1. WMoN2 [P63/mmc]: WC calculated energy gap 0.00 eV